Computed values

With HSE06 ΔSCF on r2SCAN+rVV10 geometries, we obtain for a surface Hf atom (bonded to 6 O, and to N of the adsorbate; 1.7 Å below the adsorbate-free surface's top heavy atom; one of 2 alike) beside the adsorbed product of the step O-Hf(NMe2)3* → O-Hf(NMe2)(NMeCH2)* + HNMe2 (earlier: Hf(NMe2)4 binds at O-H and loses NMe2 as HNMe2) on hydroxylated monoclinic HfO2(-111), with 2.3 terminal OH and 2.3 bridging OH per nm² (coverage 0.76 per nm²) (remark: its lab check passed, but had no case like this; the product may have lower forms; less sure for a transition metal in a compound) a core-level Hf 4f7/2 binding-energy shift (relative to the substrate's own line) of -0.10 eV.